r2SCAN+rVV10 predicts that Zr₂PS₂ (space group R-3m) has a mean Zr Bader volume of 12.9 Å3, a mean P Bader volume of 23.4 Å3 and a mean S Bader volume of 27.9 Å3.
r2SCAN gives Sm₂(CN₂)₃ (space group C2/m) a mean Sm Bader volume of 16.2 Å3, a mean C Bader volume of 6.1 Å3 and a mean N Bader volume of 16.4 Å3.
r2SCAN gives Zr₂TiNi₄As₄ (zirconium titanium nickel arsenide) (space group Pm) a mean Zr Bader volume of 13.4 Å3, a mean Ti Bader volume of 10.3 Å3, a mean Ni Bader volume of 12.9 Å3 and a mean As Bader volume of 20.4 Å3.
r2SCAN gives Ba₂Ni₃Ge₂ (barium nickel germanide) (space group Pmma) a mean Ba Bader volume of 28.3 Å3, a mean Ni Bader volume of 15.3 Å3 and a mean Ge Bader volume of 23.4 Å3.